* CdI2-type magnesium bromide, two-dimensional structure, 4 ML: PBE+D3(BJ) ionization potential (IP) 7.27 eV
* zinc metastannate (ZnSnO$_3$) [C2/m], (001) surface, 7.5 Å thick film: GGA-PBEsol ionization potential (IP) 7.75 eV
* magnesium orthostannate (Mg$_2$SnO$_4$) [Pbam], (010) surface, 9.8 Å thick film: GGA-PBEsol ionization potential (IP) 6.70 eV
* ordered Sn$_{0.5}$Ge$_{0.5}$S$_2$ [P2/m], two-dimensional structure, 2 ML: r²SCAN+rVV10 ionization potential (IP) 6.76 eV
* aluminum phosphide (AlP) [R$\bar{3}$m], (0001) surface, 6.6 Å thick film: GGA-PBE ionization potential (IP) 5.59 eV
* ordered Hf$_{0.5}$Ti$_{0.5}$O$_2$ [I4$_1$md], (110) surface, 9.4 Å thick film: PBEsol+U ionization potential (IP) 7.60 eV
* Sr2PbO4-type cadmium stannate, (010) surface, 14.9 Å thick film: r²SCAN ionization potential (IP) 6.05 eV
* zincblende tin carbide [F$\bar{4}$3m], (110) surface, film thickness: 7.2 Å, termination: H: DFT-LDA ionization potential (IP) 4.73 eV